Calculated properties

Calculations on orthorhombic Bi₂ZnSr₂ in Ibam, orthorhombic with optB86b-vdW yield a density of states within about 0.2 eV of the Fermi level of 0.084 states/eV per atom.
Calculations on In2O3 in Pnma with SevenNet-l3i5+D3(BJ) (machine-learned potential) yield an energy relative to the Ia-3 structure of 197.8 meV/atom.
With PBE0@PBE, we obtain for rhombohedral LiNaAs₂F₁₂ in R3̄m, rhombohedral a calculated band gap of 8.1 eV.
Calculations on monoclinic W₂CuMgO₈ in P2, monoclinic with revTPSS yield a density of states within about 0.4 eV of the Fermi level of 0.192 states/eV per atom, a spin polarisation near the Fermi level of -91.93 % and a largest spin moment on one atom of 0.654 μB.
Calculations on rhombohedral AlScO₃ in R3c, rhombohedral (+1.2% strain applied along the [112̄0] axis) with rigid-ion Morse (force field) yield an energy relative to the unstrained cell of 1.382 meV/atom and a uniaxial stress, positive in tension of 3.683 GPa.
Calculations on trigonal ordered Hf₀.₂Ti₀.₈Se₂ in P3̄m1, trigonal (at 6 gigapascals) with LDA (VWN) yield a density of states within about 0.4 eV of the Fermi level of 0.318 states/eV per atom.
With DFT-PBE, we obtain for Sr2TiNbO6 in P4/mmm a formation energy of -3.0 eV/atom.
With GFN1-xTB (tight binding), we obtain for hexagonal close-packed Pt (remark: doubtful: it relaxed to a cell whose proportions differ from the given one's by over 8%) a lowest optical phonon at the zone centre (negative if imaginary) of 13.68 cm⁻¹.